Computed values

When Mg3RuPd2InGa2 (space group Amm2) is calculated with DFT-HSE06, the average volume per atom is 17.0 Å³/atom.
When Sn3RuSr (space group I4mm) is calculated with PET-OMat-S (machine-learned potential), the elastic stiffness coefficient c44 is 14.69 GPa, the Poisson's ratio from the Hill-averaged bulk and shear moduli is 0.368, the polycrystalline longitudinal sound velocity is 3.486 km/s, the vt (polycrystal) is 1.595 km/s and the Debye temperature derived from elastic moduli is 179.1 K.